First-principles data

AgNa$_{2}$NbO$_{2}$ in P-6m2, ion: Na, by: vacancy by the learned potential PET-MAD (on structures that the potential relaxed and DFT didn't) -> Na vacancy migration barrier from a machine-learned potential 0.28 eV